Calculated properties

Ca3SnF2 [Cmcm, No. 63], sodium substituting for calcium (Na_Ca) (4-fold site), 1 out of 12
functional: PBEsol+D3
net magnetic moment of the simulation cell (spin only): 0.933 μ_B
maximum spin magnetic moment on a single atom: 0.055 μ_B

CrAl4 [I4/m], (101) surface, 12.1 Å film
functional: DFT-HSE06
remark: doubtful
WF: 4.12 eV